- BiNbS2 in R3m: r²SCAN root-mean-square Fermi velocity 8.61 10⁵ m/s, ratio of the middle to the lowest plasma frequency 7.9
- antiperovskite Mn3InN: r²SCAN root-mean-square Fermi velocity 4.31 10⁵ m/s, excess of the majority spin's squared plasma frequency over the minority's 3.4 eV²
- SrRh2P2 in I4/mmm: r²SCAN root-mean-square Fermi velocity 4.83 10⁵ m/s, ratio of the middle to the lowest plasma frequency 1.2
- Y3Ni2 in R-3: r²SCAN root-mean-square Fermi velocity 1.52 10⁵ m/s